Simulation summary

compound, space group, method, remark, alloy formation enthalpy from the Fm-3m parent compounds K2ReI6 and K2ReCl6 [meV per atom]
K2ReICl5, I4mm, SevenNet-0 (machine-learned potential), doubtful: the cell and its end members may not have kept one structure, 10.57